Relaxed structures from a DFT study of Co on Mo's site beside O on S's site in free-standing monolayer 2H-MoS2

They can include metastable forms and reference structures, such as a clean host or a free molecule. Learned potentials proposed many of the starting structures, and made any amorphous part.

A slab (CoMo35OS71, net moment 1 μB), relaxed in HSE06:
108
Lattice="18.902 0 0 -9.451 16.3696 0 0 0 19" pbc="T T F"
S 6.247 12.675 7.942
S 9.451 12.69 7.926
S 7.781 15.366 7.857
S -7.891 15.452 7.917
S 6.291 1.838 8.025
S 9.461 1.827 8.027
S 12.638 1.83 8.024
S 15.849 1.841 8.039
S 3.111 1.871 8.031
S -1.556 4.524 8.04
S 1.579 4.542 8.035
S 7.882 4.541 8.027
S 11.041 4.537 8.028
S 14.197 4.531 8.027
S 4.728 4.551 8.027
S -3.145 7.265 8.014
S -0.001 7.283 8.007
S 3.147 7.27 8.011
S 6.3 7.259 8.013
S 9.459 7.254 8.011
S 12.613 7.256 8.014
S -4.723 9.995 7.996
S -1.579 10.007 8.001
S 1.565 10.003 8
S 4.708 9.98 7.991
S 7.869 9.972 7.98
S 11.035 9.978 7.984
S -6.289 12.72 7.958
S -3.151 12.738 7.992
S -0.009 12.74 8.001
S 3.126 12.725 7.985
S -4.725 15.477 7.978
S -1.577 15.476 8.009
S 1.572 15.472 8.01
S 4.704 15.458 7.979
S 0.025 1.679 8.078
Co 9.334 16.008 9.244
Mo 7.839 13.599 9.447
Mo 3.147 0.027 9.513
Mo 7.879 8.175 9.55
Mo -3.157 10.92 9.543
Mo -0.007 10.921 9.548
Mo 3.144 10.912 9.541
Mo 6.292 10.893 9.524
Mo 9.449 10.9 9.509
Mo 12.595 10.917 9.528
Mo 1.571 13.644 9.547
Mo 4.715 13.625 9.517
Mo 11.017 13.646 9.463
Mo -4.742 13.651 9.523
Mo -1.584 13.65 9.548
Mo 6.32 16.33 9.503
Mo 6.288 0.007 9.552
Mo 9.452 0.004 9.564
Mo 12.614 0.001 9.552
Mo -1.427 2.747 9.618
Mo 4.709 2.741 9.578
Mo 7.878 2.727 9.575
Mo 11.049 2.723 9.575
Mo 14.228 2.72 9.576
Mo 1.515 2.766 9.611
Mo 9.461 5.448 9.572
Mo 12.618 5.445 9.573
Mo -3.142 5.452 9.572
Mo 0.006 5.482 9.572
Mo 3.157 5.467 9.573
Mo 6.305 5.453 9.573
Mo -4.722 8.184 9.556
Mo -1.575 8.193 9.556
Mo 1.573 8.192 9.556
Mo 4.723 8.18 9.555
Mo 11.033 8.176 9.551
O 0.022 2.149 10.736
S 7.952 15.471 10.91
S -8.034 15.582 10.892
S 9.44 12.75 11.018
S 3.101 1.811 11.118
S 6.29 1.815 11.116
S 9.462 1.815 11.119
S 12.641 1.808 11.115
S 15.858 1.781 11.106
S 7.883 4.545 11.122
S 11.041 4.541 11.122
S 14.2 4.533 11.123
S -1.55 4.578 11.138
S 1.574 4.591 11.143
S 4.725 4.555 11.126
S -3.147 7.283 11.108
S 0 7.302 11.112
S 3.15 7.29 11.111
S 6.305 7.281 11.108
S 9.458 7.278 11.106
S 12.608 7.276 11.108
S -4.737 10.018 11.089
S -1.584 10.018 11.097
S 1.572 10.016 11.096
S 4.725 10.006 11.089
S 7.88 10.009 11.076
S 11.02 10.014 11.077
S -3.173 12.745 11.083
S -0.008 12.74 11.095
S 3.153 12.732 11.085
S 6.305 12.725 11.052
S -6.34 12.764 11.055
S 4.752 15.441 11.067
S -4.763 15.462 11.076
S -1.588 15.463 11.102
S 1.584 15.458 11.101

A slab (CoMo35OS71, net moment 3 μB), relaxed in HSE06:
108
Lattice="18.902 0 0 -9.451 16.3696 0 0 0 19" pbc="T T F"
S 0 1.96 7.833
S 3.111 1.825 8.025
S 15.791 1.825 8.026
S 4.73 4.543 8.05
S 14.172 4.543 8.05
S -1.595 4.593 8.002
S 1.595 4.593 8.002
S -3.158 7.288 8.048
S 0 7.312 8.026
S 3.158 7.288 8.048
S 9.451 12.708 8.04
S -7.866 15.441 8.02
S 7.866 15.442 8.021
S -4.714 15.452 8.045
S 4.714 15.452 8.045
S 6.289 1.822 8.058
S 9.451 1.822 8.07
S 12.613 1.822 8.058
S 7.876 4.543 8.069
S 11.026 4.542 8.069
S 6.303 7.269 8.066
S 9.451 7.265 8.071
S 12.6 7.269 8.067
S -4.726 10.001 8.061
S -1.577 10.016 8.055
S 1.577 10.016 8.055
S 4.726 10.001 8.061
S 7.874 9.989 8.064
S 11.028 9.989 8.064
S -6.296 12.715 8.051
S -3.147 12.732 8.058
S 0 12.739 8.061
S 3.147 12.732 8.058
S 6.296 12.715 8.051
S -1.574 15.465 8.063
S 1.574 15.465 8.063
Co 0 0.143 9.474
Mo -1.484 2.764 9.505
Mo 1.484 2.764 9.504
Mo 6.292 0.005 9.603
Mo 9.451 0.003 9.613
Mo 12.61 0.005 9.603
Mo 4.691 2.724 9.592
Mo 7.865 2.725 9.615
Mo 11.037 2.725 9.615
Mo 14.211 2.724 9.592
Mo 6.294 5.449 9.611
Mo 9.451 5.449 9.62
Mo 12.608 5.449 9.611
Mo -3.15 5.461 9.586
Mo 0 5.48 9.551
Mo 3.151 5.461 9.585
Mo -4.724 8.183 9.609
Mo -1.575 8.191 9.593
Mo 1.575 8.191 9.593
Mo 4.724 8.183 9.609
Mo 7.875 8.176 9.617
Mo 11.027 8.176 9.617
Mo -3.151 10.915 9.607
Mo 0 10.918 9.605
Mo 3.152 10.915 9.607
Mo 6.3 10.906 9.609
Mo 9.451 10.904 9.607
Mo 12.603 10.906 9.608
Mo -4.726 13.639 9.599
Mo -1.577 13.644 9.609
Mo 1.577 13.644 9.609
Mo 4.726 13.639 9.599
Mo 7.889 13.623 9.583
Mo 11.013 13.623 9.583
Mo -6.326 16.335 9.569
Mo 6.326 16.335 9.57
O 0 1.987 10.559
S 3.034 1.821 11.094
S 15.868 1.821 11.094
S -1.545 4.535 11.1
S 1.545 4.535 11.1
S 4.702 4.533 11.145
S 14.2 4.533 11.146
S -3.141 7.27 11.146
S 0 7.271 11.13
S 3.141 7.27 11.146
S -6.309 12.736 11.145
S 6.309 12.736 11.145
S 9.451 12.735 11.146
S -7.919 15.506 11.077
S -4.745 15.465 11.136
S 4.745 15.465 11.137
S 7.919 15.505 11.077
S 6.265 1.82 11.151
S 9.451 1.819 11.161
S 12.637 1.82 11.151
S 7.868 4.54 11.164
S 11.034 4.54 11.164
S 6.294 7.268 11.161
S 9.451 7.268 11.167
S 12.608 7.268 11.161
S -4.724 10.003 11.158
S -1.574 10.003 11.15
S 1.574 10.003 11.15
S 4.724 10.003 11.158
S 7.875 10 11.16
S 11.027 10 11.16
S -3.155 12.735 11.154
S 0 12.735 11.156
S 3.155 12.735 11.154
S -1.584 15.465 11.155
S 1.583 15.465 11.155

A slab (CoMo35OS71, net moment 1 μB), relaxed in HSE06:
108
Lattice="18.902 0 0 -9.451 16.3696 0 0 0 19" pbc="T T F"
S -0.001 1.946 7.85
S 3.114 1.818 8.018
S 6.286 1.826 8.043
S 12.615 1.827 8.043
S 15.785 1.82 8.017
S 4.727 4.547 8.036
S 14.174 4.549 8.037
S -1.595 4.597 7.997
S 1.594 4.596 7.996
S -3.156 7.288 8.038
S 0 7.311 8.018
S 3.156 7.288 8.037
S -4.722 9.998 8.047
S -1.575 10.015 8.041
S 1.576 10.015 8.041
S 4.723 9.999 8.046
S 7.874 9.991 8.048
S 11.029 9.991 8.049
S -6.278 12.704 8.028
S -3.143 12.731 8.041
S 0 12.739 8.043
S 3.144 12.731 8.04
S 6.28 12.706 8.028
S 9.451 12.718 8.034
S -7.861 15.419 8.009
S 7.864 15.421 8.007
S -4.717 15.453 8.03
S -1.574 15.466 8.044
S 1.574 15.467 8.044
S 4.718 15.455 8.029
S 9.45 1.824 8.051
S 7.875 4.544 8.053
S 11.026 4.545 8.053
S 6.301 7.27 8.052
S 9.451 7.268 8.056
S 12.601 7.271 8.052
Co 0.001 0.206 9.465
Mo -1.483 2.769 9.504
Mo 1.478 2.769 9.504
Mo 0 5.486 9.549
Mo 6.293 0.004 9.586
Mo 9.451 0.005 9.594
Mo 12.609 0.005 9.584
Mo 4.69 2.73 9.579
Mo 7.866 2.727 9.598
Mo 11.035 2.727 9.597
Mo 14.211 2.731 9.579
Mo 6.294 5.45 9.597
Mo -3.153 5.464 9.577
Mo 3.152 5.463 9.577
Mo 9.451 5.451 9.603
Mo 12.607 5.45 9.597
Mo -4.723 8.183 9.596
Mo -1.574 8.193 9.583
Mo 1.574 8.193 9.583
Mo 4.723 8.184 9.595
Mo 7.874 8.178 9.601
Mo 11.028 8.178 9.601
Mo -6.295 10.903 9.594
Mo -3.148 10.915 9.593
Mo 0.001 10.92 9.591
Mo 3.149 10.915 9.592
Mo 6.296 10.905 9.593
Mo 9.451 10.904 9.591
Mo -7.849 13.609 9.568
Mo -4.722 13.637 9.583
Mo -1.574 13.646 9.592
Mo 1.575 13.646 9.591
Mo 4.723 13.638 9.581
Mo 7.852 13.612 9.566
Mo -6.315 16.343 9.56
Mo 6.314 16.347 9.56
O 0 2.002 10.574
S 3.045 1.812 11.087
S 6.266 1.822 11.134
S 9.451 1.82 11.143
S 12.635 1.822 11.133
S 15.854 1.814 11.087
S -1.549 4.543 11.1
S 1.548 4.542 11.099
S 4.704 4.536 11.135
S 7.868 4.541 11.148
S 11.032 4.541 11.148
S 14.197 4.537 11.135
S -3.142 7.273 11.136
S 0 7.278 11.124
S 3.142 7.273 11.135
S 6.295 7.269 11.146
S 12.607 7.269 11.147
S -4.72 10.001 11.144
S -1.572 10.007 11.138
S 1.574 10.007 11.137
S 4.721 10.002 11.143
S 7.875 10.001 11.144
S 11.027 10.001 11.145
S -6.291 12.728 11.138
S -3.15 12.736 11.138
S 0.001 12.738 11.14
S 3.151 12.737 11.137
S 6.294 12.731 11.136
S 9.451 12.746 11.116
S -7.907 15.489 11.069
S -4.74 15.464 11.12
S -1.582 15.467 11.137
S 1.583 15.467 11.137
S 4.741 15.465 11.119
S 7.907 15.493 11.069
S 9.451 7.269 11.15

A slab (CoMo35OS71, charge -1, net moment 4 μB), relaxed in r2SCAN+rVV10:
108
Lattice="19.0338 0 0 -9.5169 16.4837 0 0 0 19" pbc="T T F"
S 0.023 1.896 7.831
S 6.343 1.839 8.044
S 12.707 1.833 8.041
S 15.909 1.826 8.009
S 3.167 1.851 7.999
S -1.589 4.593 7.995
S 1.611 4.607 7.991
S 4.77 4.588 8.037
S 14.28 4.572 8.035
S -3.174 7.328 8.037
S 0.001 7.348 8.017
S 3.178 7.335 8.037
S -4.761 10.074 8.048
S -1.59 10.08 8.041
S 1.583 10.078 8.042
S 4.752 10.066 8.048
S -6.348 12.822 8.037
S -3.173 12.822 8.042
S -0.005 12.823 8.044
S 3.159 12.813 8.041
S 6.322 12.793 8.03
S 9.515 12.818 8.032
S 7.905 15.525 8.004
S -7.944 15.574 8.002
S -4.755 15.57 8.023
S -1.586 15.572 8.044
S 1.582 15.568 8.045
S 4.742 15.553 8.026
S 9.523 1.835 8.054
S 7.937 4.58 8.058
S 11.109 4.576 8.056
S 6.349 7.326 8.057
S 9.521 7.323 8.061
S 12.691 7.323 8.054
S 7.93 10.067 8.053
S 11.102 10.071 8.053
Co -0.052 0.105 9.466
Mo -1.463 2.741 9.5
Mo 1.531 2.757 9.499
Mo 0.007 5.503 9.55
Mo 3.16 0.018 9.552
Mo 6.337 0.003 9.592
Mo 9.517 0.001 9.604
Mo 12.695 -0.001 9.592
Mo 7.93 2.747 9.608
Mo 11.12 2.743 9.606
Mo 14.318 2.739 9.582
Mo 4.738 2.756 9.584
Mo -3.162 5.484 9.58
Mo 3.174 5.499 9.583
Mo 6.345 5.494 9.608
Mo 9.524 5.491 9.615
Mo 12.703 5.487 9.605
Mo -4.753 8.24 9.603
Mo -1.583 8.242 9.589
Mo 1.584 8.242 9.59
Mo 4.754 8.239 9.606
Mo 7.933 8.241 9.614
Mo 11.108 8.241 9.612
Mo -6.345 10.995 9.602
Mo -3.174 10.992 9.6
Mo -0.004 10.99 9.599
Mo 3.166 10.986 9.602
Mo 6.334 10.98 9.603
Mo 9.515 10.993 9.602
Mo -4.764 13.744 9.588
Mo -1.59 13.739 9.6
Mo 1.582 13.735 9.6
Mo 4.748 13.726 9.59
Mo 7.908 13.715 9.576
Mo 11.092 13.749 9.575
Mo 6.361 16.447 9.557
O 0.011 1.929 10.545
S 3.088 1.838 11.102
S 6.319 1.833 11.149
S 12.732 1.829 11.148
S 15.982 1.817 11.093
S -1.543 4.536 11.102
S 1.563 4.547 11.107
S 4.742 4.574 11.149
S 14.307 4.559 11.146
S -3.158 7.31 11.147
S 0 7.311 11.134
S -6.36 12.846 11.142
S 9.516 12.848 11.14
S -7.999 15.649 11.064
S -4.79 15.586 11.13
S 4.773 15.568 11.132
S 7.955 15.594 11.075
S 9.524 1.83 11.16
S 7.93 4.575 11.166
S 11.119 4.572 11.164
S 3.161 7.317 11.152
S 6.341 7.324 11.165
S 9.522 7.326 11.169
S 12.701 7.32 11.163
S -4.758 10.077 11.157
S -1.588 10.069 11.152
S 1.579 10.068 11.153
S 4.749 10.07 11.162
S 7.93 10.08 11.162
S 11.104 10.083 11.16
S -3.182 12.828 11.151
S -0.006 12.822 11.156
S 3.167 12.82 11.155
S 6.335 12.817 11.151
S -1.597 15.573 11.154
S 1.592 15.57 11.153

A slab (CoMo35OS71, charge -1, net moment 2 μB), relaxed in r2SCAN+rVV10:
108
Lattice="19.0338 0 0 -9.5169 16.4837 0 0 0 19" pbc="T T F"
S -0.017 1.909 7.69
S 15.837 1.86 7.88
S -1.608 4.626 7.888
S 1.613 4.581 7.934
S 7.896 15.549 7.87
S 4.716 15.552 7.925
S 3.155 1.78 8.031
S 6.321 1.825 8.038
S 9.496 1.835 8.015
S 12.668 1.838 7.97
S 4.762 4.558 8.015
S 7.92 4.575 8.027
S 11.085 4.585 8.006
S 14.253 4.599 7.958
S -3.184 7.346 7.971
S 3.182 7.324 7.988
S 6.348 7.321 8.02
S 9.512 7.331 8.025
S 12.676 7.34 8.007
S 0.004 7.35 7.951
S -4.764 10.088 8.015
S -1.59 10.087 7.991
S 1.589 10.078 7.987
S 4.763 10.066 8.001
S 7.945 10.079 8.024
S 11.103 10.086 8.034
S -3.18 12.828 8.029
S -0.008 12.824 7.999
S 3.163 12.813 7.981
S 6.342 12.802 7.966
S 9.573 12.846 8.045
S -1.6 15.569 8.021
S 1.567 15.569 7.989
S -6.356 12.854 8.075
S -4.794 15.564 8.074
S -8.095 15.667 8.249
Co 18.646 0.302 9.15
Mo 1.504 2.734 9.448
Mo -1.521 2.755 9.36
Mo 6.335 16.482 9.422
Mo 12.694 0.002 9.52
Mo 14.289 2.755 9.489
Mo -3.17 5.492 9.499
Mo -0.008 5.491 9.47
Mo 3.162 5.486 9.536
Mo 12.689 5.496 9.546
Mo -1.583 8.239 9.526
Mo 1.585 8.238 9.531
Mo 0.004 10.987 9.548
Mo 3.173 10.989 9.545
Mo 1.588 13.737 9.544
Mo 4.759 13.744 9.516
Mo 7.921 13.727 9.515
Mo 9.517 0 9.564
Mo 4.723 2.742 9.585
Mo 7.917 2.746 9.583
Mo 11.103 2.748 9.552
Mo 6.333 5.49 9.577
Mo 9.511 5.495 9.576
Mo -4.754 8.24 9.554
Mo 4.752 8.239 9.561
Mo 7.926 8.246 9.579
Mo 11.101 8.246 9.579
Mo -6.335 10.985 9.591
Mo -3.164 10.985 9.568
Mo 6.341 10.995 9.556
Mo 9.518 11.001 9.591
Mo -4.743 13.729 9.618
Mo -1.579 13.733 9.573
Mo -3.17 16.478 9.594
Mo -7.91 13.738 9.687
Mo -6.346 16.47 9.681
O -0.018 1.827 10.373
S 8.119 15.712 10.833
S 15.958 1.829 10.974
S -1.558 4.51 11.008
S 1.526 4.53 11.04
S 4.809 15.592 11.048
S 6.32 1.835 11.142
S 9.526 1.831 11.12
S 12.73 1.833 11.074
S 3.048 1.86 11.123
S 4.724 4.581 11.123
S 7.923 4.579 11.135
S 11.115 4.574 11.113
S 14.302 4.562 11.068
S -3.154 7.299 11.082
S -0.004 7.294 11.064
S 3.151 7.312 11.101
S 6.331 7.328 11.128
S 9.514 7.326 11.133
S 12.701 7.317 11.115
S -4.74 10.054 11.127
S -1.571 10.053 11.103
S 1.589 10.063 11.097
S 4.752 10.08 11.111
S 7.916 10.084 11.13
S 11.102 10.074 11.143
S -3.141 12.802 11.143
S 0.019 12.814 11.111
S 3.186 12.831 11.089
S 6.34 12.857 11.089
S -1.568 15.564 11.132
S 1.611 15.572 11.097
S -6.306 12.787 11.183
S 9.481 12.85 11.152
S -4.716 15.557 11.18
S -7.794 15.5 11.31

A slab (CoMo35OS71, charge -1, net moment 2 μB), relaxed in r2SCAN+rVV10:
108
Lattice="19.0338 0 0 -9.5169 16.4837 0 0 0 19" pbc="T T F"
S -6.306 12.791 7.926
S 6.307 12.79 7.926
S 9.517 12.791 7.904
S -7.88 15.523 7.862
S 7.881 15.523 7.862
S -4.734 15.573 7.948
S 4.734 15.573 7.948
S 6.326 1.845 8.006
S 9.517 1.839 8.008
S 12.708 1.845 8.006
S 3.112 1.879 8.01
S 15.922 1.878 8.01
S -1.572 4.548 8.025
S 1.573 4.548 8.025
S 4.749 4.577 8.009
S 7.927 4.573 8.01
S 11.108 4.573 8.01
S 14.286 4.577 8.01
S -3.164 7.315 7.996
S 0 7.325 7.993
S 3.165 7.315 7.996
S 6.338 7.312 7.996
S 9.517 7.311 7.994
S 12.696 7.312 7.996
S -4.746 10.058 7.976
S -1.581 10.07 7.983
S 1.582 10.07 7.983
S 4.747 10.058 7.976
S 7.922 10.052 7.963
S 11.112 10.052 7.963
S -3.155 12.817 7.969
S 0 12.824 7.981
S 3.156 12.817 7.969
S -1.58 15.578 7.989
S 1.581 15.578 7.989
S 0 1.627 8.068
Co 9.517 16.073 9.21
Mo -7.906 13.728 9.436
Mo 7.907 13.728 9.436
Mo 3.193 0.006 9.488
Mo 15.842 0.006 9.488
Mo -4.752 8.24 9.545
Mo -1.583 8.247 9.547
Mo 1.584 8.247 9.547
Mo 4.753 8.24 9.545
Mo 7.929 8.239 9.539
Mo 11.106 8.239 9.539
Mo -6.339 10.987 9.514
Mo -3.169 10.99 9.531
Mo 0 10.993 9.538
Mo 3.17 10.99 9.531
Mo 6.34 10.987 9.514
Mo 9.517 10.987 9.495
Mo -4.755 13.735 9.506
Mo -1.585 13.74 9.536
Mo 1.585 13.74 9.536
Mo 4.756 13.735 9.506
Mo -3.178 16.482 9.539
Mo 3.178 16.482 9.539
Mo 9.517 0.001 9.552
Mo 7.923 2.745 9.564
Mo 11.112 2.745 9.564
Mo -1.488 2.752 9.603
Mo 1.489 2.752 9.604
Mo 4.73 2.751 9.564
Mo 14.304 2.751 9.564
Mo -3.166 5.496 9.563
Mo 0 5.51 9.566
Mo 3.167 5.496 9.563
Mo 6.339 5.491 9.562
Mo 9.517 5.49 9.561
Mo 12.696 5.491 9.562
O 0 2.126 10.725
S -8.056 15.658 10.868
S 8.057 15.658 10.869
S -6.365 12.844 11.048
S 6.365 12.844 11.048
S 9.517 12.856 11.005
S 3.103 1.806 11.104
S 6.323 1.821 11.11
S 9.517 1.827 11.115
S 12.712 1.821 11.11
S 15.932 1.806 11.104
S -1.571 4.598 11.138
S 1.572 4.598 11.138
S 4.747 4.576 11.12
S 7.927 4.577 11.118
S 11.108 4.577 11.118
S 14.288 4.576 11.12
S -3.168 7.334 11.108
S 0.001 7.346 11.111
S 3.169 7.334 11.108
S 6.343 7.334 11.105
S 9.517 7.335 11.101
S 12.691 7.334 11.105
S -4.762 10.085 11.086
S -1.587 10.084 11.095
S 1.588 10.084 11.095
S 4.763 10.085 11.086
S 7.937 10.092 11.071
S 11.098 10.092 11.071
S -3.182 12.826 11.079
S 0 12.825 11.093
S 3.183 12.826 11.079
S -4.783 15.557 11.071
S -1.594 15.565 11.099
S 1.595 15.565 11.099
S 4.784 15.557 11.071

A slab (CoMo35OS71, charge -1, net moment 6 μB), relaxed in r2SCAN+rVV10:
108
Lattice="19.0338 0 0 -9.5169 16.4837 0 0 0 19" pbc="T T F"
S 0.003 1.87 7.831
S 3.148 1.837 8.025
S 6.338 1.835 8.048
S 12.693 1.836 8.045
S 15.877 1.844 8.006
S -1.599 4.589 7.996
S 1.597 4.608 7.991
S 4.762 4.582 8.038
S 14.272 4.583 8.038
S -3.176 7.33 8.037
S -0.002 7.348 8.018
S 3.175 7.334 8.037
S -4.756 10.069 8.049
S -1.587 10.078 8.041
S 1.585 10.079 8.04
S 4.755 10.071 8.048
S -6.331 12.808 8.031
S -3.165 12.815 8.045
S 0 12.821 8.045
S 3.163 12.816 8.042
S 6.328 12.806 8.032
S 9.519 12.823 8.038
S 7.895 15.538 7.993
S -7.931 15.564 8.027
S -4.732 15.553 8.02
S -1.58 15.568 8.047
S 1.58 15.569 8.045
S 4.737 15.561 8.024
S 9.517 1.835 8.056
S 7.931 4.578 8.059
S 11.102 4.58 8.058
S 6.346 7.326 8.055
S 9.517 7.325 8.061
S 12.688 7.326 8.055
S 7.93 10.071 8.052
S 11.104 10.072 8.054
Co 18.944 0.039 9.484
Mo -1.506 2.737 9.503
Mo 1.498 2.774 9.506
Mo 9.518 0 9.606
Mo 12.688 -0.001 9.594
Mo 15.848 0.007 9.557
Mo 7.924 2.745 9.61
Mo 11.11 2.747 9.609
Mo 14.3 2.749 9.585
Mo 4.731 2.751 9.588
Mo -3.165 5.493 9.582
Mo -0.002 5.502 9.551
Mo 3.168 5.495 9.582
Mo 6.337 5.493 9.607
Mo 9.516 5.493 9.615
Mo 12.694 5.493 9.607
Mo -4.753 8.239 9.605
Mo -1.585 8.242 9.59
Mo 1.582 8.244 9.589
Mo 4.753 8.241 9.604
Mo 7.928 8.243 9.612
Mo 11.105 8.243 9.613
Mo -6.336 10.989 9.604
Mo -3.169 10.986 9.602
Mo -0.001 10.989 9.599
Mo 3.167 10.988 9.601
Mo 6.338 10.989 9.603
Mo 9.515 10.994 9.603
Mo -7.909 13.723 9.581
Mo -4.755 13.732 9.593
Mo -1.583 13.735 9.602
Mo 1.584 13.736 9.601
Mo 4.751 13.733 9.59
Mo 7.91 13.724 9.579
Mo -6.305 16.467 9.566
Mo -3.171 16.48 9.597
O 0.012 1.895 10.529
S 3.077 1.825 11.093
S 15.951 1.832 11.102
S -1.553 4.535 11.105
S 1.552 4.555 11.111
S 14.298 4.57 11.147
S -3.159 7.313 11.15
S -0.002 7.312 11.134
S 3.159 7.318 11.148
S 9.517 12.85 11.138
S -7.985 15.631 11.067
S -4.759 15.564 11.15
S 4.77 15.575 11.136
S 7.948 15.607 11.092
S 6.316 1.831 11.151
S 9.518 1.831 11.163
S 12.717 1.831 11.151
S 4.735 4.573 11.15
S 7.923 4.576 11.166
S 11.11 4.576 11.166
S 6.337 7.325 11.164
S 9.517 7.328 11.169
S 12.696 7.324 11.164
S -4.753 10.071 11.16
S -1.583 10.067 11.153
S 1.582 10.068 11.153
S 4.752 10.074 11.159
S 7.929 10.082 11.162
S 11.104 10.082 11.161
S -6.342 12.829 11.157
S -3.171 12.819 11.154
S 0.001 12.819 11.157
S 3.171 12.822 11.154
S 6.339 12.829 11.151
S -1.588 15.567 11.158
S 1.591 15.569 11.157

A slab (CoMo35OS71, charge -1, net moment 2 μB), relaxed in HSE06:
108
Lattice="18.902 0 0 -9.451 16.3696 0 0 0 19" pbc="T T F"
S -6.258 12.698 7.939
S 6.258 12.698 7.938
S 9.451 12.705 7.919
S -7.811 15.413 7.876
S 7.81 15.413 7.875
S 0 1.689 8.04
S 6.283 1.831 8.015
S 9.451 1.826 8.017
S 12.619 1.831 8.014
S 3.086 1.863 8.02
S 15.816 1.863 8.02
S -1.567 4.53 8.025
S 1.568 4.53 8.025
S 4.718 4.543 8.016
S 7.872 4.541 8.018
S 11.03 4.541 8.017
S 14.185 4.544 8.016
S -3.144 7.267 8.003
S 0 7.28 7.998
S 3.145 7.267 8.003
S 6.295 7.261 8.004
S 9.451 7.26 8.002
S 12.607 7.261 8.004
S -4.712 9.988 7.985
S -1.57 10.001 7.992
S 1.57 10.001 7.992
S 4.712 9.988 7.985
S 7.867 9.983 7.972
S 11.035 9.983 7.972
S -3.131 12.726 7.98
S 0 12.734 7.991
S 3.131 12.726 7.979
S -4.692 15.46 7.959
S -1.568 15.468 7.999
S 1.568 15.468 7.999
S 4.692 15.46 7.958
Co 9.451 15.959 9.239
Mo -7.845 13.628 9.442
Mo 7.845 13.627 9.442
Mo 6.3 -0.001 9.542
Mo 12.602 -0.002 9.541
Mo -4.721 8.182 9.546
Mo -1.573 8.191 9.547
Mo 1.573 8.191 9.547
Mo 4.721 8.183 9.546
Mo 7.874 8.181 9.54
Mo 11.028 8.181 9.54
Mo -6.294 10.908 9.516
Mo -3.146 10.913 9.534
Mo 0 10.916 9.54
Mo 3.146 10.913 9.534
Mo 6.294 10.907 9.516
Mo 9.451 10.909 9.497
Mo -4.717 13.636 9.51
Mo -1.573 13.643 9.539
Mo 1.572 13.643 9.539
Mo 4.717 13.636 9.509
Mo -6.275 16.364 9.489
Mo 6.275 16.364 9.489
Mo 9.451 0.001 9.554
Mo -1.478 2.748 9.592
Mo 1.479 2.748 9.592
Mo 4.698 2.731 9.564
Mo 7.867 2.726 9.564
Mo 11.034 2.726 9.564
Mo 14.204 2.731 9.563
Mo -3.147 5.46 9.561
Mo 0 5.478 9.56
Mo 3.148 5.46 9.561
Mo 6.295 5.453 9.562
Mo 9.451 5.452 9.561
Mo 12.607 5.453 9.561
O 0 2.123 10.701
S -7.979 15.534 10.879
S 7.978 15.534 10.879
S -6.315 12.748 11.043
S 6.315 12.748 11.043
S 9.451 12.765 11
S 3.077 1.797 11.09
S 6.279 1.81 11.103
S 9.451 1.815 11.107
S 12.623 1.81 11.102
S 15.825 1.796 11.09
S 4.714 4.544 11.111
S 7.872 4.545 11.11
S 11.03 4.545 11.109
S 14.188 4.544 11.11
S -1.561 4.574 11.125
S 1.561 4.574 11.125
S -3.147 7.284 11.1
S 0 7.296 11.102
S 3.147 7.284 11.1
S 6.3 7.282 11.097
S 9.451 7.283 11.093
S 12.602 7.282 11.096
S -4.729 10.012 11.08
S -1.577 10.013 11.089
S 1.576 10.013 11.089
S 4.729 10.012 11.08
S 7.882 10.02 11.064
S 11.02 10.02 11.064
S -3.157 12.734 11.075
S 0 12.734 11.088
S 3.157 12.734 11.075
S -4.742 15.447 11.067
S 4.741 15.447 11.067
S -1.581 15.457 11.094
S 1.581 15.457 11.093
